When monoclinic Cs₃RbRhO₄ (space group Cm) (under +1.8% shear between [010] and [100]) is calculated with HSE06 hybrid DFT, the net moment is 0.33 μB per atom.
When tetragonal U₄Te₃O₄ (space group I4/mmm) (+3% strain applied along the [001] axis) is calculated with r2SCAN meta-GGA, the net moment is 0.91 μB per atom.
We ran r2SCAN meta-GGA on monoclinic Co₃Cu₈ (space group C2/m) and found that its net moment is 0.49 μB per atom.
We ran revTPSS on cubic CdCoAl₄O₈ (space group F4̄3m) and found that its net moment is 0.21 μB per atom.
We ran GGA-PBEsol on cubic UCo₂ (space group Fd3̄m) and found that its net moment is 0.20 μB per atom.
When rhombohedral GdYP₂ (space group R3̄m) (under biaxial strain of -2.4% in the (0001) plane) is calculated with GGA-PBEsol, the net moment is 1.74 μB per atom.
When tetragonal FeIr₈ (space group I4/mmm) is calculated with HSE06 hybrid DFT, the net moment is 0.18 μB per atom.
When Hf4ZrMn5 (space group P4/mmm) (spins ferromagnetic) is calculated with r2SCAN meta-GGA, the net moment is 0.28 μB per atom.
When Rb2AgHoF6 (space group I4/m) (on the lattice of Rb2NaHoF6) is calculated with HSE06 hybrid DFT, the net moment is 0.40 μB per atom.
When cubic ZrRuCo₄ (space group F4̄3m) is calculated with BEEF-vdW, the net moment is 1.08 μB per atom.
We ran HSE06 hybrid DFT on trigonal Mn₃Hg₃S₄Te₂ (space group P3m1) and found that its net moment is 1.25 μB per atom.
When trigonal Fe₃Al₂Sn (space group P3̄m1) is calculated with HSE12s, the net moment is 1.16 μB per atom.
When monoclinic Co₆PtNi (space group C2/m) (+2.4% strain applied along the [100] axis) is calculated with BEEF-vdW, the net moment is 1.39 μB per atom.
We ran GGA-PBEsol on monoclinic V₄Rh₄As₃P (space group Pm) (in the unit cell of Nb₄Rh₄As₃P) and found that its net moment is 0.32 μB per atom.
When Mn2Pd4InSn (space group R-3m) (spins alternating (0001) planes) is calculated with BEEF-vdW, the net moment is 0.00 μB per atom.
We ran r2SCAN meta-GGA on orthorhombic Cs₂CuMnI₅Cl (space group Fmm2) (magnetic ordering: UUD) and found that its net moment is 0.13 μB per atom.